Simulation summary

SOGGA11 predicts that C4H5N3S in P-1, triclinic (remark: doubtful) has a hole mass (harmonic mean over directions) of 5.313 m_e.

WC gives Na2PbSiSe4 in I-42m, tetragonal a hole mass (harmonic mean over directions) of 0.391 m_e.

DFT (r2SCAN) gives AlN in Fm-3m, cubic (uniaxial strain ε = -1.5% along [001]) a hole mass (harmonic mean over directions) of 0.594 m_e, an energy relative to the unstrained cell of 2.398 meV/atom and a uniaxial stress, positive in tension of -6.181 GPa.

DFT-PBEsol predicts that NaBSe2 in I-42d has a hole mass (harmonic mean over directions) of 0.368 m_e, a shear modulus (Hill average) of 17.66 GPa, a Young's modulus (Hill average) of 47.48 GPa, an elastic constant C11 of 109.0 GPa and an elastic constant C12 of 34.57 GPa.

DFT (r2SCAN) predicts that α-WO3 in P4/ncc, tetragonal (uniaxial ε_[001] = +1.5%, ε_⊥ = 0) (remark: doubtful) has a hole mass (harmonic mean over directions) of 2.969 m_e.

DFT-PBEsol gives Be2Cd3SSe4 in I-4m2, tetragonal ((001) biaxial strain, ε = -3%) (remark: doubtful) a hole mass (harmonic mean over directions) of 0.247 m_e.

DFT (r2SCAN) gives CsRb2Ag3As2 in R-3m, rhombohedral ((0001) biaxial strain, ε = -1.5%) a hole mass (harmonic mean over directions) of 0.632 m_e, an energy relative to the unstrained cell of 1.704 meV/atom and a mean in-plane stress, positive in tension of -0.578 GPa.

rVV10 predicts that C4H8N12O6 in P21/c has a hole mass (harmonic mean over directions) of 2.894 m_e.

DFT-PBEsol gives SrLi2Se2 in C2/c, monoclinic a hole mass (harmonic mean over directions) of 0.529 m_e.

GLLB-SC gives CO2-III in Cmce (-1.2% uniaxial strain along [100]) a hole mass (harmonic mean over directions) of 3.428 m_e.

rVV10 predicts that Ge2H12B2N2 in P21/c (at 4 GPa) has a hole mass (harmonic mean over directions) of 1.280 m_e.

DFT (r2SCAN) predicts that Ga2TeSe4 in I4/m, tetragonal (uniaxial strain ε = -1% along [001]) has a hole mass (harmonic mean over directions) of 0.962 m_e, an energy relative to the unstrained cell of 0.751 meV/atom and a uniaxial stress, positive in tension of -0.826 GPa.

DFT-PBEsol predicts that CuZnHgBSe4 in I-4, tetragonal (uniaxial ε_[100] = +1%, ε_⊥ = 0) (remark: doubtful: the gap is so narrow that the bands may be inverted) has a hole mass (harmonic mean over directions) of 0.181 m_e.

LDA+U gives ordered Zr0.5Ti0.5O2 in I4_1md, tetragonal (pressure: 6 GPa) a hole mass (harmonic mean over directions) of 1.924 m_e.

DFT (LDA) predicts that ordered Ga0.25Sc0.75N in Imm2, orthorhombic has a hole mass (harmonic mean over directions) of 0.393 m_e.

TASK gives Cs2TlAlCl6 in Fm-3m, cubic (under biaxial strain of +1.5% in the (111) plane, other dimensions fixed) a hole mass (harmonic mean over directions) of 1.693 m_e.